Relaxed structures from a DFT study of CH3CH(CH3)OH adsorbed on Ir(111) precovered with 2.9 CH2CHCH2 per nm²

They can include metastable forms and reference structures, such as a clean host or a free molecule. Learned potentials proposed many of the starting structures, and made any amorphous part.

A slab (C12H23Ir96O), relaxed in rev-vdW-DF2 with the first 64 atoms held:
132
Lattice="10.9144 0 0 -5.4572 9.4522 0 0 0 30" pbc="T T F"
Ir 1.364 0.788 6
Ir 4.093 0.788 6
Ir 6.822 0.788 6
Ir 9.55 0.788 6
Ir 0 3.151 6
Ir 2.729 3.151 6
Ir 5.457 3.151 6
Ir 8.186 3.151 6
Ir -1.364 5.514 6
Ir 1.364 5.514 6
Ir 4.093 5.514 6
Ir 6.822 5.514 6
Ir -2.729 7.877 6
Ir 0 7.877 6
Ir 2.729 7.877 6
Ir 5.457 7.877 6
Ir 0 0 8.228
Ir 2.729 0 8.228
Ir 5.457 0 8.228
Ir 8.186 0 8.228
Ir -1.364 2.363 8.228
Ir 1.364 2.363 8.228
Ir 4.093 2.363 8.228
Ir 6.822 2.363 8.228
Ir -2.729 4.726 8.228
Ir 0 4.726 8.228
Ir 2.729 4.726 8.228
Ir 5.457 4.726 8.228
Ir -4.093 7.089 8.228
Ir -1.364 7.089 8.228
Ir 1.364 7.089 8.228
Ir 4.093 7.089 8.228
Ir 0 1.575 10.456
Ir 2.729 1.575 10.456
Ir 5.457 1.575 10.456
Ir 8.186 1.575 10.456
Ir -1.364 3.938 10.456
Ir 1.364 3.938 10.456
Ir 4.093 3.938 10.456
Ir 6.822 3.938 10.456
Ir -2.729 6.301 10.456
Ir 0 6.301 10.456
Ir 2.729 6.301 10.456
Ir 5.457 6.301 10.456
Ir -4.093 8.665 10.456
Ir -1.364 8.665 10.456
Ir 1.364 8.665 10.456
Ir 4.093 8.665 10.456
Ir 1.364 0.788 12.684
Ir 4.093 0.788 12.684
Ir 6.822 0.788 12.684
Ir 9.55 0.788 12.684
Ir 0 3.151 12.684
Ir 2.729 3.151 12.684
Ir 5.457 3.151 12.684
Ir 8.186 3.151 12.684
Ir -1.364 5.514 12.684
Ir 1.364 5.514 12.684
Ir 4.093 5.514 12.684
Ir 6.822 5.514 12.684
Ir -2.729 7.877 12.684
Ir 0 7.877 12.684
Ir 2.729 7.877 12.684
Ir 5.457 7.877 12.684
Ir 0.006 0.008 14.893
Ir 2.753 0.008 14.895
Ir 5.472 -0.001 14.91
Ir 8.187 0.002 14.917
Ir 1.376 2.36 14.901
Ir 4.105 2.364 14.93
Ir 6.829 2.35 14.907
Ir 9.556 2.351 14.925
Ir -0.003 4.716 14.914
Ir 2.732 4.727 14.902
Ir 5.453 4.713 14.899
Ir 8.194 4.708 14.916
Ir -4.079 7.078 14.922
Ir -1.354 7.075 14.917
Ir 1.366 7.088 14.926
Ir 4.081 7.092 14.888
Ir 1.375 3.929 17.02
Ir 6.79 3.943 17.047
Ir -1.351 8.634 17.045
Ir 4.143 8.669 17.044
Ir -2.739 6.302 17.12
Ir 5.447 6.309 17.067
Ir -4.073 8.671 17.065
Ir 5.472 1.537 17.153
Ir 0.053 1.562 17.165
Ir 2.756 1.571 17.175
Ir 8.166 1.587 17.15
Ir -1.356 3.903 17.184
Ir 4.082 3.971 17.169
Ir 0.001 6.263 17.157
Ir 2.733 6.314 17.175
Ir 1.403 8.672 17.152
C 4.844 1.318 19.18
C 3.526 2.014 19.167
C -0.119 2.135 19.2
C 8.322 2.197 19.187
C -1.337 3.007 19.176
C 3.67 3.501 19.206
C 0.602 6.122 19.197
C 1.96 6.742 19.171
C 1.903 8.23 19.18
H -2.567 5.216 19.438
O -2.72 6.185 19.436
H 4.76 0.258 19.466
H 0.783 2.658 19.547
H 7.434 2.773 19.49
H 0.604 5.079 19.546
H 6.115 6.305 19.54
H 2.86 8.69 19.47
H 2.768 4.021 19.558
H -3.789 8.565 19.691
H -0.252 1.203 19.777
H 8.384 1.274 19.789
H 2.741 1.581 19.815
H 5.617 1.81 19.796
H 4.545 3.847 19.784
H 2.729 6.276 19.813
H -0.152 6.703 19.756
H 1.082 8.653 19.785
H -1.291 3.855 19.892
C 6.985 6.475 20.214
C -3.862 7.936 20.598
H 6.88 4.475 21.057
H 6.138 8.226 21.138
H -2.987 8.135 21.236
C 6.918 5.524 21.394
H 6.007 5.718 21.979
H -3.125 5.652 22.054

A slab (C12H23Ir96O), relaxed in rev-vdW-DF2 with the first 64 atoms held:
132
Lattice="10.9144 0 0 -5.4572 9.4522 0 0 0 30" pbc="T T F"
Ir 1.364 0.788 6
Ir 4.093 0.788 6
Ir 6.822 0.788 6
Ir 9.55 0.788 6
Ir 0 3.151 6
Ir 2.729 3.151 6
Ir 5.457 3.151 6
Ir 8.186 3.151 6
Ir -1.364 5.514 6
Ir 1.364 5.514 6
Ir 4.093 5.514 6
Ir 6.822 5.514 6
Ir -2.729 7.877 6
Ir 0 7.877 6
Ir 2.729 7.877 6
Ir 5.457 7.877 6
Ir 0 0 8.228
Ir 2.729 0 8.228
Ir 5.457 0 8.228
Ir 8.186 0 8.228
Ir -1.364 2.363 8.228
Ir 1.364 2.363 8.228
Ir 4.093 2.363 8.228
Ir 6.822 2.363 8.228
Ir -2.729 4.726 8.228
Ir 0 4.726 8.228
Ir 2.729 4.726 8.228
Ir 5.457 4.726 8.228
Ir -4.093 7.089 8.228
Ir -1.364 7.089 8.228
Ir 1.364 7.089 8.228
Ir 4.093 7.089 8.228
Ir 0 1.575 10.456
Ir 2.729 1.575 10.456
Ir 5.457 1.575 10.456
Ir 8.186 1.575 10.456
Ir -1.364 3.938 10.456
Ir 1.364 3.938 10.456
Ir 4.093 3.938 10.456
Ir 6.822 3.938 10.456
Ir -2.729 6.301 10.456
Ir 0 6.301 10.456
Ir 2.729 6.301 10.456
Ir 5.457 6.301 10.456
Ir -4.093 8.665 10.456
Ir -1.364 8.665 10.456
Ir 1.364 8.665 10.456
Ir 4.093 8.665 10.456
Ir 1.364 0.788 12.684
Ir 4.093 0.788 12.684
Ir 6.822 0.788 12.684
Ir 9.55 0.788 12.684
Ir 0 3.151 12.684
Ir 2.729 3.151 12.684
Ir 5.457 3.151 12.684
Ir 8.186 3.151 12.684
Ir -1.364 5.514 12.684
Ir 1.364 5.514 12.684
Ir 4.093 5.514 12.684
Ir 6.822 5.514 12.684
Ir -2.729 7.877 12.684
Ir 0 7.877 12.684
Ir 2.729 7.877 12.684
Ir 5.457 7.877 12.684
Ir 0.005 0.002 14.92
Ir 5.459 0.003 14.927
Ir 8.207 0 14.89
Ir 1.354 2.337 14.932
Ir -1.355 2.368 14.912
Ir 4.103 2.351 14.881
Ir 6.818 2.354 14.946
Ir -2.723 4.721 14.916
Ir -0.01 4.711 14.892
Ir 2.74 4.718 14.905
Ir 5.477 4.716 14.894
Ir -4.076 7.08 14.885
Ir -1.363 7.097 14.928
Ir 1.381 7.081 14.901
Ir 4.114 7.091 14.918
Ir -2.72 9.449 14.887
Ir 8.197 1.544 17.035
Ir 0.058 6.295 17.043
Ir -4.063 8.627 17.04
Ir 2.733 1.594 17.056
Ir 1.374 3.945 17.065
Ir 4.113 3.943 17.052
Ir 2.744 6.291 17.11
Ir 5.504 6.277 17.054
Ir 1.406 8.634 17.06
Ir 5.488 1.58 17.194
Ir 6.826 3.921 17.173
Ir -1.352 3.957 17.163
Ir -2.699 6.321 17.166
Ir -1.35 8.642 17.164
Ir 4.121 8.634 17.159
Ir 0.032 1.562 17.294
C 4.129 0.853 19.236
C 7.481 3.771 19.195
C -2.08 4.391 19.163
H 3.82 5.373 19.235
C -2.174 5.875 19.18
C 10 0.937 19.298
H 3.212 1.463 19.321
C 5.38 1.539 19.335
C -1.45 8.871 19.287
C 4.283 8.943 19.261
C 0.38 1.52 19.422
H 9.139 1.582 19.504
H 7.493 2.728 19.53
H -1.231 6.355 19.465
H 1.528 4.665 19.583
O 3.122 5.997 19.554
H 5.111 8.333 19.649
H -2.417 8.496 19.637
H 1.201 0.851 19.701
H 5.332 2.566 19.703
H 3.329 8.65 19.715
H 6.208 0.951 19.75
H 0.465 2.534 19.822
H -1.321 3.946 19.834
H 6.747 4.344 19.791
H -3.006 6.268 19.794
H -0.596 8.367 19.753
H 0.879 6.984 20.246
C 2.137 5.247 20.313
H 3.449 3.568 20.713
C 1.262 6.277 20.997
C 2.833 4.293 21.268
H 0.408 5.794 21.493
H 1.84 6.84 21.746
H 2.091 3.728 21.853
H 3.482 4.844 21.966

A slab (C12H23Ir96O), relaxed in rev-vdW-DF2 with the first 64 atoms held:
132
Lattice="10.9144 0 0 -5.4572 9.4522 0 0 0 30" pbc="T T F"
Ir 1.364 0.788 6
Ir 4.093 0.788 6
Ir 6.822 0.788 6
Ir 9.55 0.788 6
Ir 0 3.151 6
Ir 2.729 3.151 6
Ir 5.457 3.151 6
Ir 8.186 3.151 6
Ir -1.364 5.514 6
Ir 1.364 5.514 6
Ir 4.093 5.514 6
Ir 6.822 5.514 6
Ir -2.729 7.877 6
Ir 0 7.877 6
Ir 2.729 7.877 6
Ir 5.457 7.877 6
Ir 0 0 8.228
Ir 2.729 0 8.228
Ir 5.457 0 8.228
Ir 8.186 0 8.228
Ir -1.364 2.363 8.228
Ir 1.364 2.363 8.228
Ir 4.093 2.363 8.228
Ir 6.822 2.363 8.228
Ir -2.729 4.726 8.228
Ir 0 4.726 8.228
Ir 2.729 4.726 8.228
Ir 5.457 4.726 8.228
Ir -4.093 7.089 8.228
Ir -1.364 7.089 8.228
Ir 1.364 7.089 8.228
Ir 4.093 7.089 8.228
Ir 0 1.575 10.456
Ir 2.729 1.575 10.456
Ir 5.457 1.575 10.456
Ir 8.186 1.575 10.456
Ir -1.364 3.938 10.456
Ir 1.364 3.938 10.456
Ir 4.093 3.938 10.456
Ir 6.822 3.938 10.456
Ir -2.729 6.301 10.456
Ir 0 6.301 10.456
Ir 2.729 6.301 10.456
Ir 5.457 6.301 10.456
Ir -4.093 8.665 10.456
Ir -1.364 8.665 10.456
Ir 1.364 8.665 10.456
Ir 4.093 8.665 10.456
Ir 1.364 0.788 12.684
Ir 4.093 0.788 12.684
Ir 6.822 0.788 12.684
Ir 9.55 0.788 12.684
Ir 0 3.151 12.684
Ir 2.729 3.151 12.684
Ir 5.457 3.151 12.684
Ir 8.186 3.151 12.684
Ir -1.364 5.514 12.684
Ir 1.364 5.514 12.684
Ir 4.093 5.514 12.684
Ir 6.822 5.514 12.684
Ir -2.729 7.877 12.684
Ir 0 7.877 12.684
Ir 2.729 7.877 12.684
Ir 5.457 7.877 12.684
Ir 5.463 0.001 14.915
Ir 9.543 2.345 14.915
Ir 1.361 2.35 14.915
Ir 4.118 2.369 14.889
Ir 6.83 2.361 14.931
Ir -2.729 4.728 14.915
Ir -0.009 4.727 14.893
Ir 2.739 4.735 14.895
Ir 5.476 4.729 14.914
Ir -4.086 7.078 14.9
Ir -1.355 7.089 14.928
Ir 1.366 7.082 14.91
Ir 4.099 7.077 14.924
Ir -2.718 9.441 14.894
Ir 2.729 9.439 14.913
Ir 5.444 9.435 14.912
Ir -1.367 3.903 17.041
Ir 4.071 3.945 17.046
Ir 1.336 8.641 17.037
Ir -4.082 8.682 17.03
Ir 0.016 1.583 17.118
Ir 2.753 1.588 17.061
Ir 1.375 3.923 17.056
Ir 8.192 1.524 17.16
Ir 5.465 1.589 17.19
Ir 6.803 3.959 17.157
Ir 0.004 6.241 17.154
Ir -2.706 6.317 17.169
Ir 2.699 6.292 17.158
Ir 5.499 6.313 17.155
Ir 4.089 8.629 17.185
Ir -1.386 8.697 17.164
C 7.611 1.375 19.204
C 6.272 2.028 19.18
C 6.37 3.516 19.199
C -0.631 6.008 19.178
C -1.933 6.735 19.165
C 2.865 6.884 19.191
C 5.34 6.907 19.192
C 4.095 7.737 19.176
C -1.749 8.22 19.208
O -0.013 1.508 19.445
H 7.578 0.329 19.543
H -0.278 0.562 19.461
H 5.437 4.002 19.517
H -0.735 4.949 19.459
H 1.968 7.43 19.519
H 6.234 7.465 19.51
H 2.063 1.382 19.581
H -2.632 8.758 19.575
H 1.361 3.75 19.663
H 5.492 1.578 19.821
H 8.379 1.935 19.765
H 7.224 3.907 19.78
H 2.97 5.956 19.78
H 5.252 5.985 19.792
H -2.73 6.321 19.811
H 0.152 6.48 19.798
H -0.855 8.542 19.771
H 4.06 8.577 19.902
C 1.213 1.672 20.236
C 1.329 3.139 20.583
H 2.264 3.318 21.137
H 0.477 3.467 21.199
H -4.433 9.159 21.153
C 1.138 0.762 21.448
H 2.064 0.845 22.036
H 0.289 1.042 22.091

A slab (C12H23Ir96O), relaxed in rev-vdW-DF2 with the first 64 atoms held:
132
Lattice="10.9144 0 0 -5.4572 9.4522 0 0 0 30" pbc="T T F"
Ir 1.364 0.788 6
Ir 4.093 0.788 6
Ir 6.822 0.788 6
Ir 9.55 0.788 6
Ir 0 3.151 6
Ir 2.729 3.151 6
Ir 5.457 3.151 6
Ir 8.186 3.151 6
Ir -1.364 5.514 6
Ir 1.364 5.514 6
Ir 4.093 5.514 6
Ir 6.822 5.514 6
Ir -2.729 7.877 6
Ir 0 7.877 6
Ir 2.729 7.877 6
Ir 5.457 7.877 6
Ir 0 0 8.228
Ir 2.729 0 8.228
Ir 5.457 0 8.228
Ir 8.186 0 8.228
Ir -1.364 2.363 8.228
Ir 1.364 2.363 8.228
Ir 4.093 2.363 8.228
Ir 6.822 2.363 8.228
Ir -2.729 4.726 8.228
Ir 0 4.726 8.228
Ir 2.729 4.726 8.228
Ir 5.457 4.726 8.228
Ir -4.093 7.089 8.228
Ir -1.364 7.089 8.228
Ir 1.364 7.089 8.228
Ir 4.093 7.089 8.228
Ir 0 1.575 10.456
Ir 2.729 1.575 10.456
Ir 5.457 1.575 10.456
Ir 8.186 1.575 10.456
Ir -1.364 3.938 10.456
Ir 1.364 3.938 10.456
Ir 4.093 3.938 10.456
Ir 6.822 3.938 10.456
Ir -2.729 6.301 10.456
Ir 0 6.301 10.456
Ir 2.729 6.301 10.456
Ir 5.457 6.301 10.456
Ir -4.093 8.665 10.456
Ir -1.364 8.665 10.456
Ir 1.364 8.665 10.456
Ir 4.093 8.665 10.456
Ir 1.364 0.788 12.684
Ir 4.093 0.788 12.684
Ir 6.822 0.788 12.684
Ir 9.55 0.788 12.684
Ir 0 3.151 12.684
Ir 2.729 3.151 12.684
Ir 5.457 3.151 12.684
Ir 8.186 3.151 12.684
Ir -1.364 5.514 12.684
Ir 1.364 5.514 12.684
Ir 4.093 5.514 12.684
Ir 6.822 5.514 12.684
Ir -2.729 7.877 12.684
Ir 0 7.877 12.684
Ir 2.729 7.877 12.684
Ir 5.457 7.877 12.684
Ir 0 0.004 14.891
Ir 2.739 0.013 14.901
Ir 5.468 0.009 14.886
Ir 8.199 0.003 14.924
Ir 6.831 2.337 14.939
Ir -1.358 2.36 14.906
Ir 1.376 2.366 14.936
Ir 4.095 2.365 14.923
Ir -2.722 4.718 14.878
Ir 0.027 4.723 14.912
Ir 2.729 4.712 14.919
Ir 5.449 4.707 14.904
Ir -4.087 7.092 14.884
Ir -1.334 7.079 14.908
Ir 1.365 7.074 14.917
Ir 4.096 7.1 14.91
Ir -1.381 3.942 17.042
Ir 6.859 3.968 17.046
Ir -1.356 8.643 17.04
Ir 0.026 1.583 17.058
Ir -2.733 6.304 17.061
Ir 2.767 6.307 17.051
Ir 5.488 6.305 17.065
Ir -4.079 8.641 17.056
Ir 1.344 8.663 17.055
Ir 2.72 1.523 17.156
Ir 5.432 1.557 17.179
Ir 8.175 1.588 17.227
Ir 1.386 3.942 17.16
Ir 4.143 3.969 17.162
Ir 4.106 8.631 17.173
Ir -0.004 6.313 17.309
C 3.292 1.389 19.204
C 4.655 1.995 19.171
C 4.636 3.484 19.188
C 9.399 0.862 19.274
C 1.144 4.303 19.251
H 7.713 5.241 19.308
C 0.039 5.279 19.306
C 4.08 8.869 19.296
H -0.586 1.45 19.371
C 8.158 1.56 19.384
C 0.227 6.685 19.43
H 3.288 0.345 19.546
H 5.6 3.916 19.491
H 2.084 4.713 19.645
H -0.956 4.889 19.551
H 7.314 0.962 19.741
H 0.897 3.35 19.74
H 1.227 7.059 19.672
H 3.219 8.336 19.72
H 5.035 8.51 19.694
H 5.405 1.513 19.821
H 2.553 1.974 19.774
H 8.174 2.586 19.767
H 3.825 3.919 19.796
H -0.595 7.291 19.819
H -3.157 7.74 19.98
H 5.868 6.155 20.129
O 7.623 5.05 20.276
C 6.727 6.034 20.826
C -3.481 7.377 20.97
H -4.148 8.134 21.412
H -2.596 7.271 21.617
H 5.717 4.522 22.003
C 6.226 5.485 22.151
H 5.522 6.186 22.62
H 7.072 5.328 22.838

A slab (C12H23Ir96O), relaxed in rev-vdW-DF2 with the first 64 atoms held:
132
Lattice="10.9144 0 0 -5.4572 9.4522 0 0 0 30" pbc="T T F"
Ir 1.364 0.788 6
Ir 4.093 0.788 6
Ir 6.822 0.788 6
Ir 9.55 0.788 6
Ir 0 3.151 6
Ir 2.729 3.151 6
Ir 5.457 3.151 6
Ir 8.186 3.151 6
Ir -1.364 5.514 6
Ir 1.364 5.514 6
Ir 4.093 5.514 6
Ir 6.822 5.514 6
Ir -2.729 7.877 6
Ir 0 7.877 6
Ir 2.729 7.877 6
Ir 5.457 7.877 6
Ir 0 0 8.228
Ir 2.729 0 8.228
Ir 5.457 0 8.228
Ir 8.186 0 8.228
Ir -1.364 2.363 8.228
Ir 1.364 2.363 8.228
Ir 4.093 2.363 8.228
Ir 6.822 2.363 8.228
Ir -2.729 4.726 8.228
Ir 0 4.726 8.228
Ir 2.729 4.726 8.228
Ir 5.457 4.726 8.228
Ir -4.093 7.089 8.228
Ir -1.364 7.089 8.228
Ir 1.364 7.089 8.228
Ir 4.093 7.089 8.228
Ir 0 1.575 10.456
Ir 2.729 1.575 10.456
Ir 5.457 1.575 10.456
Ir 8.186 1.575 10.456
Ir -1.364 3.938 10.456
Ir 1.364 3.938 10.456
Ir 4.093 3.938 10.456
Ir 6.822 3.938 10.456
Ir -2.729 6.301 10.456
Ir 0 6.301 10.456
Ir 2.729 6.301 10.456
Ir 5.457 6.301 10.456
Ir -4.093 8.665 10.456
Ir -1.364 8.665 10.456
Ir 1.364 8.665 10.456
Ir 4.093 8.665 10.456
Ir 1.364 0.788 12.684
Ir 4.093 0.788 12.684
Ir 6.822 0.788 12.684
Ir 9.55 0.788 12.684
Ir 0 3.151 12.684
Ir 2.729 3.151 12.684
Ir 5.457 3.151 12.684
Ir 8.186 3.151 12.684
Ir -1.364 5.514 12.684
Ir 1.364 5.514 12.684
Ir 4.093 5.514 12.684
Ir 6.822 5.514 12.684
Ir -2.729 7.877 12.684
Ir 0 7.877 12.684
Ir 2.729 7.877 12.684
Ir 5.457 7.877 12.684
Ir 0.007 0.002 14.891
Ir 8.185 0.003 14.929
Ir 4.098 2.339 14.898
Ir 6.842 2.345 14.89
Ir 1.368 2.364 14.915
Ir 9.551 2.357 14.946
Ir -2.701 4.72 14.889
Ir 0.011 4.722 14.929
Ir 2.718 4.715 14.89
Ir 5.467 4.72 14.909
Ir -4.085 7.092 14.915
Ir -1.352 7.096 14.903
Ir 1.356 7.092 14.924
Ir 4.089 7.076 14.893
Ir -2.723 9.448 14.921
Ir 0.006 9.435 14.906
Ir 0.033 1.518 17.049
Ir 5.477 1.602 17.03
Ir -2.725 6.265 17.031
Ir 4.106 3.931 17.054
Ir 6.856 3.925 17.06
Ir -0.015 6.326 17.148
Ir 2.74 6.272 17.055
Ir 5.467 6.259 17.109
Ir 4.13 8.619 17.052
Ir 2.768 1.586 17.159
Ir 1.397 3.903 17.158
Ir -1.343 3.96 17.192
Ir -4.105 8.623 17.16
Ir 1.391 8.636 17.155
Ir -1.378 8.672 17.163
Ir 8.226 1.569 17.277
C 3.196 1.142 19.196
C 0.764 3.697 19.185
C -0.529 4.436 19.177
C -0.34 5.915 19.204
C -3.468 8.433 19.184
C -2.137 9.105 19.162
C 7.23 0.888 19.3
H 4.303 6.763 19.308
C 1.54 8.895 19.262
C 8.511 1.496 19.416
H 6.355 1.525 19.481
H 4.106 1.657 19.539
H 0.648 2.638 19.466
H 4.407 4.383 19.503
O 5.166 6.324 19.497
H -3.432 7.377 19.488
H -1.215 6.459 19.586
H 2.386 8.309 19.648
H 9.358 0.857 19.686
H 6.866 4.349 19.735
H 0.572 6.232 19.737
H 0.597 8.586 19.724
H 2.331 1.502 19.779
H 8.552 2.505 19.829
H 1.558 4.16 19.797
H -1.369 8.666 19.825
H -4.235 8.957 19.783
H -1.315 4.055 19.85
C 4.899 5.086 20.218
C 6.242 4.524 20.63
H 3.008 5.796 21.015
H 6.108 3.566 21.156
H 6.771 5.223 21.296
C 3.96 5.373 21.376
H 3.728 4.442 21.915
H 4.415 6.084 22.082

A slab (C9H15Ir96), relaxed in rev-vdW-DF2 with the first 64 atoms held:
120
Lattice="10.9144 0 0 -5.4572 9.4522 0 0 0 30" pbc="T T F"
Ir 1.364 0.788 6
Ir 4.093 0.788 6
Ir 6.822 0.788 6
Ir 9.55 0.788 6
Ir 0 3.151 6
Ir 2.729 3.151 6
Ir 5.457 3.151 6
Ir 8.186 3.151 6
Ir -1.364 5.514 6
Ir 1.364 5.514 6
Ir 4.093 5.514 6
Ir 6.822 5.514 6
Ir -2.729 7.877 6
Ir 0 7.877 6
Ir 2.729 7.877 6
Ir 5.457 7.877 6
Ir 0 0 8.228
Ir 2.729 0 8.228
Ir 5.457 0 8.228
Ir 8.186 0 8.228
Ir -1.364 2.363 8.228
Ir 1.364 2.363 8.228
Ir 4.093 2.363 8.228
Ir 6.822 2.363 8.228
Ir -2.729 4.726 8.228
Ir 0 4.726 8.228
Ir 2.729 4.726 8.228
Ir 5.457 4.726 8.228
Ir -4.093 7.089 8.228
Ir -1.364 7.089 8.228
Ir 1.364 7.089 8.228
Ir 4.093 7.089 8.228
Ir 0 1.575 10.456
Ir 2.729 1.575 10.456
Ir 5.457 1.575 10.456
Ir 8.186 1.575 10.456
Ir -1.364 3.938 10.456
Ir 1.364 3.938 10.456
Ir 4.093 3.938 10.456
Ir 6.822 3.938 10.456
Ir -2.729 6.301 10.456
Ir 0 6.301 10.456
Ir 2.729 6.301 10.456
Ir 5.457 6.301 10.456
Ir -4.093 8.665 10.456
Ir -1.364 8.665 10.456
Ir 1.364 8.665 10.456
Ir 4.093 8.665 10.456
Ir 1.364 0.788 12.684
Ir 4.093 0.788 12.684
Ir 6.822 0.788 12.684
Ir 9.55 0.788 12.684
Ir 0 3.151 12.684
Ir 2.729 3.151 12.684
Ir 5.457 3.151 12.684
Ir 8.186 3.151 12.684
Ir -1.364 5.514 12.684
Ir 1.364 5.514 12.684
Ir 4.093 5.514 12.684
Ir 6.822 5.514 12.684
Ir -2.729 7.877 12.684
Ir 0 7.877 12.684
Ir 2.729 7.877 12.684
Ir 5.457 7.877 12.684
Ir 0.008 0.008 14.898
Ir 2.752 0.009 14.9
Ir 5.471 0.001 14.914
Ir 8.189 0.001 14.92
Ir -1.358 2.352 14.932
Ir 1.375 2.358 14.903
Ir 4.105 2.363 14.932
Ir 6.827 2.35 14.914
Ir 0.002 4.717 14.91
Ir 2.733 4.73 14.903
Ir 5.451 4.713 14.904
Ir 8.192 4.703 14.895
Ir -4.085 7.084 14.91
Ir -1.348 7.082 14.899
Ir 1.367 7.089 14.931
Ir 4.084 7.092 14.893
Ir 1.376 3.93 17.019
Ir 4.146 8.67 17.048
Ir 5.468 1.536 17.15
Ir 6.803 3.957 17.051
Ir -2.729 6.284 17.072
Ir 5.467 6.313 17.075
Ir -1.357 8.619 17.051
Ir -4.068 8.65 17.076
Ir 0.054 1.563 17.168
Ir 2.755 1.57 17.175
Ir 8.163 1.59 17.152
Ir -1.366 3.921 17.177
Ir 4.081 3.972 17.166
Ir -0.015 6.264 17.169
Ir 2.733 6.315 17.174
Ir 1.403 8.673 17.153
C 4.851 1.331 19.182
C 3.533 2.023 19.168
C -0.128 2.159 19.204
C 8.31 2.227 19.185
C -1.345 3.021 19.169
C 3.669 3.509 19.205
C 0.609 6.114 19.202
C 1.96 6.744 19.171
C 1.898 8.231 19.183
H 4.771 0.274 19.475
H 0.773 2.685 19.549
H 7.437 2.822 19.488
H 0.619 5.07 19.544
H 2.85 8.694 19.479
H 2.766 4.025 19.557
H -0.254 1.223 19.775
H 8.363 1.301 19.782
H 2.743 1.582 19.802
H 5.626 1.833 19.785
H -1.329 3.925 19.803
H 4.547 3.866 19.77
H 2.737 6.282 19.806
H -0.142 6.685 19.775
H 1.071 8.649 19.783
